DFT results

| Formula | Space group | System | Functional | Remark | Result |
|---|---|---|---|---|---|
| double perovskite La2MgGeO6 | - | Mg_i migration, ion charge: 2, path: the easiest | r2SCAN on a learned potential's paths | - | migration energy barrier 0.18 eV |
| rutile tin(IV) oxide | - | tin diffusion via vacancies, q=-4 | DFT-r2SCAN | In 72 sites r2SCAN's value is 3.32 eV, so it may not be converged with the cell's size; not checked against measurements | migration barrier for a second-nearest-neighbor hop of 3.73 Å 2.96 eV |
| β-gallium sesquioxide | #12 | Mn_i migration, q=+3, unpaired electrons: 4 | DFT-HSE06 | - | migration barrier E_m in the [0 1 0] direction 0.59 eV |
| α-quartz germanium(IV) oxide | #152 | interstitial vanadium diffusion, q=+2, unpaired electrons: 3 | DFT-r2SCAN | - | migration barrier E_m in the [0 0 1] direction 0.32 eV; upper-bound estimate of the three-dimensional migration energy barrier 1.66 eV |